Computed values

According to r²SCAN+rVV10, amorphous Te58Ge33As9 (remark: a learned potential made the glass) has a phonon heat capacity C_v(500 K) in the harmonic approximation of 0.235 kJ/(kg K) and a phonon heat capacity C_v(600 K) in the harmonic approximation of 0.236 kJ/(kg K).
According to r²SCAN+rVV10, amorphous Se63Ge18Sn13Sb6 (remark: a learned potential made the glass) has a phonon heat capacity C_v(500 K) in the harmonic approximation of 0.286 kJ/(kg K) and a phonon heat capacity C_v(600 K) in the harmonic approximation of 0.288 kJ/(kg K).
At the r²SCAN+rVV10 level, amorphous Si58Al15B14Sr13 oxynitride with 36% N (remark: a learned potential made the glass) shows a phonon heat capacity C_v(500 K) in the harmonic approximation of 0.867 kJ/(kg K) and a phonon heat capacity C_v(600 K) in the harmonic approximation of 0.925 kJ/(kg K).
According to r²SCAN+rVV10, amorphous HfO2–TiO2–Al2O3 (69.2 mol% HfO2, 20.9 mol% TiO2, 9.9 mol% Al2O3) (remark: a learned potential made the glass) has a phonon heat capacity C_v(500 K) in the harmonic approximation of 0.406 kJ/(kg K) and a phonon heat capacity C_v(600 K) in the harmonic approximation of 0.422 kJ/(kg K).
At the r²SCAN+rVV10 level, amorphous Si44Se26Ge16Te14 (remark: a learned potential made the glass) shows a phonon heat capacity C_v(500 K) in the harmonic approximation of 0.382 kJ/(kg K) and a phonon heat capacity C_v(600 K) in the harmonic approximation of 0.387 kJ/(kg K).
At the r²SCAN+rVV10 level, amorphous SiO2-ZrO2 (molar ratio 91:9) (remark: a learned potential made the glass; the cells have voids) shows a phonon heat capacity C_v(500 K) in the harmonic approximation of 0.897 kJ/(kg K) and a phonon heat capacity C_v(600 K) in the harmonic approximation of 0.955 kJ/(kg K).
At the r²SCAN+rVV10 level, amorphous Te58Ge31Sb11 (remark: a learned potential made the glass) shows a phonon heat capacity C_v(100 K) in the harmonic approximation of 0.184 kJ/(kg K), a phonon heat capacity C_v(150 K) in the harmonic approximation of 0.205 kJ/(kg K), a phonon heat capacity C_v(200 K) in the harmonic approximation of 0.214 kJ/(kg K), a phonon heat capacity C_v(250 K) in the harmonic approximation of 0.218 kJ/(kg K), a phonon heat capacity C_v(300 K) in the harmonic approximation of 0.221 kJ/(kg K) and a phonon heat capacity C_v(400 K) in the harmonic approximation of 0.223 kJ/(kg K).
According to r²SCAN+rVV10, amorphous HfO2-Ta2O5 (molar ratio 87.6:12.4) (remark: a learned potential made the glass) has a phonon heat capacity C_v(100 K) in the harmonic approximation of 0.117 kJ/(kg K), a phonon heat capacity C_v(150 K) in the harmonic approximation of 0.172 kJ/(kg K), a phonon heat capacity C_v(200 K) in the harmonic approximation of 0.216 kJ/(kg K), a phonon heat capacity C_v(250 K) in the harmonic approximation of 0.249 kJ/(kg K), a phonon heat capacity C_v(300 K) in the harmonic approximation of 0.274 kJ/(kg K) and a phonon heat capacity C_v(400 K) in the harmonic approximation of 0.306 kJ/(kg K).
According to r²SCAN+rVV10, amorphous Ta2O5–TiO2–HfO2 (60 mol% Ta2O5, 22.4 mol% TiO2, 17.6 mol% HfO2) (remark: a learned potential made the glass) has a phonon heat capacity C_v(500 K) in the harmonic approximation of 0.370 kJ/(kg K) and a phonon heat capacity C_v(600 K) in the harmonic approximation of 0.384 kJ/(kg K).
At the r²SCAN+rVV10 level, amorphous HfO2-La2O3-Ta2O5 (molar ratio 94.7:2.6:2.6) (remark: a learned potential made the glass) shows a phonon heat capacity C_v(100 K) in the harmonic approximation of 0.117 kJ/(kg K), a phonon heat capacity C_v(150 K) in the harmonic approximation of 0.173 kJ/(kg K), a phonon heat capacity C_v(200 K) in the harmonic approximation of 0.216 kJ/(kg K), a phonon heat capacity C_v(250 K) in the harmonic approximation of 0.249 kJ/(kg K), a phonon heat capacity C_v(300 K) in the harmonic approximation of 0.273 kJ/(kg K) and a phonon heat capacity C_v(400 K) in the harmonic approximation of 0.303 kJ/(kg K).
At the r²SCAN+rVV10 level, amorphous ZrO2–Al2O3–SiO2 (80.2 mol% ZrO2, 7 mol% Al2O3, 12.8 mol% SiO2) (remark: a learned potential made the glass) shows a phonon heat capacity C_v(500 K) in the harmonic approximation of 0.601 kJ/(kg K) and a phonon heat capacity C_v(600 K) in the harmonic approximation of 0.625 kJ/(kg K).
At the r²SCAN+rVV10 level, amorphous O71.43Ta28.57 (remark: a learned potential made the glass) shows a phonon heat capacity C_v(100 K) in the harmonic approximation of 0.125 kJ/(kg K), a phonon heat capacity C_v(150 K) in the harmonic approximation of 0.184 kJ/(kg K), a phonon heat capacity C_v(200 K) in the harmonic approximation of 0.230 kJ/(kg K), a phonon heat capacity C_v(250 K) in the harmonic approximation of 0.265 kJ/(kg K), a phonon heat capacity C_v(300 K) in the harmonic approximation of 0.291 kJ/(kg K) and a phonon heat capacity C_v(400 K) in the harmonic approximation of 0.326 kJ/(kg K).